First-principles data

Crystal & Space group & Case & Theory & Remark & Result & experiment \\
\hline
MoW$_4$Nb$_2$Ta & Pmmm & Ti at the Nb position, substitution level 1/8 & HSE & - & substitution energy 0.26 eV & - \\
ZnRh$_2$Ge & P4/mmm & - & BEEF-vdW & - & theoretical band gap 0.00 eV & - \\
AlRu$_2$Ta$_3$ (110) & P4/mmm & 6.3 Å thick film & r²SCAN & - & work function 4.57 eV & - \\
Zn$_4$MgSeS$_4$ & Cm & - & PBEsol+D3(BJ) & - & hole mass (harmonic mean over directions) 0.417 m_e & - \\
Ga$_2$Se$_2$Te & I4$_1$md & Bi at the Te position, substitution level 1/6 & DFT-LDA & - & net spin moment of the cell 1.001 μB; largest spin moment on one atom 0.478 μB & - \\
AlCuIrMg & F-43m & Ru at the Ir position, substitution level 1/8 & r²SCAN & doubtful & density of states within about 0.4 eV of the Fermi level 0.354 states/eV per atom & - \\
Co$_2$PrSi$_2$ & I4/mmm & - & PBEsol+SOC & - & magnetic moment 0.37 μB per atom & - \\
CoCl$_3$ (cobalt(III) chloride) & P-31m & 2D slab, 2 layers thick & HISS & - & theoretical band gap 4.05 eV & - \\
Sc$_2$Y$_2$La (101) & P4/mbm & 11.5 Å thick film & HSE & - & theoretical band gap 0.00 eV & - \\
VB & Pnma & (001) surface, 8.5 Å film & GGA-PBEsol & - & theoretical band gap 0.00 eV & bulk VB (Cmcm): band gap = 0 eV (metallic, no gap) \\
HfZr5NbN7 & R3m & neutral N vacancy (site 3 of 7), 42-atom cell & r²SCAN & - & mean outward shift of the defect site's first shell of neighbours -0.033 Å; largest shift of a host atom 0.081 Å & - \\
NbHfN & P4/nmm & - & r²SCAN & - & density of states within about 0.4 eV of the Fermi level 0.471 states/eV per atom & - \\